DFT results

With transition-state theory on r2SCAN+rVV10, we obtain for H2 adsorbed on methylated amorphous SiO2 (a model of SiOCH), with 2.8 Si-CH3 and 1.4 OH per nm², carrying the product of C-H* + RuO4 → C-(RuO4·H)* (1.45 nm² cell, gas at 10 Pa) (remark: not checked against measurements; one patch of a glass that a learned potential made; the slab may have a lower form) a log10 θ_mol,eq (fractional, non-reactive) at 250 °C of -8.1.